DFT results

Crystal  System  Method  Remark  Result
Co(CO)4 adsorbed on a silicon-terminated CoSi2(111) slab precovered with 8.1 hydrogen atoms per nm²  surface cell area 1.12 nm²  rev-vdW-DF2  the layer has a lower arrangement that the search missed  shortest bond from adsorbate Co to surface Si 2.54 Å; shortest bond from adsorbate Co to surface Co 2.67 Å; shortest bond from adsorbate C to surface Co 1.82 Å; shortest bond from adsorbate C to surface Si 2.11 Å; shortest bond from adsorbate O to surface Si 1.85 Å; longest Co-C bond length within the adsorbate 1.84 Å
atomic Co adsorbed on Co/Si-terminated CoSi(100) precovered with 12.8 Si per nm²  surface cell area 1.17 nm²  rev-vdW-DF2  the surface itself rearranges  shortest bond from adsorbate Co to surface Si 2.18 Å; shortest bond from adsorbate Co to surface Co 2.63 Å